DFT results

* Sr2MgZn, thin (110)-oriented layer, ~14 Å thick, indexed on the ordered crystal's axes: DFT (r2SCAN) D(E) averaged from about 0.2 eV below to about 0.2 eV above E_F 0.814 states/eV per atom
* Ba3IrO6 (C2/m): DFT (r2SCAN) maximum site-projected spin moment 1.652 μB
* tetragonal perovskite SrHfO3, Bi replacing Hf, on 1 of 8 sublattice sites: r2SCAN+rVV10 (remark: doubtful: the moment doesn't fit the electron count, so bands are partly filled on this k-mesh) total magnetic moment per cell 0.778 μB, maximum site-projected spin moment 0.143 μB
* orthorhombic perovskite LaGaO3, Cd replacing Ga, on 1 of 8 sublattice sites: r2SCAN+rVV10 substitution energy 4.76 eV